bare Ru(0001) compared with AlN(0001) (0.75 ML NH₂ and 0.25 ML NH₃ on the top-layer Al sites), initial uptake of bis(2,4-dimethylpentadienyl)ruthenium with no inhibitor, under 10 Pa of precursor; transition-state theory on rev-vdW-DF2//r²SCAN+rVV10 (no better than guessing on published processes) (remark: this method missed its lab check on sticking probabilities; first steps on ideal surfaces, not a film's selectivity; this approach missed its lab check on selectivity; uptake on AlN is rough; uptake on Ru(0001) may be too high); lg of the substrate-to-substrate uptake rate ratio, Ru(0001) divided by AlN, T = 150 °C: 29.5; lg of the substrate-to-substrate uptake rate ratio, Ru(0001) divided by AlN, T = 250 °C: 24.8; lg of the substrate-to-substrate uptake rate ratio, Ru(0001) divided by AlN, T = 350 °C: 21.5